Hf2TiSnO8 (space group Immm), neutral O vacancy (next to 2 Hf and 1 Sn), 24-atom cell, from the pure elements; GGA-PBE (remark: doubtful: it includes the strain energy of another functional's geometry); energy of formation: 4.44 eV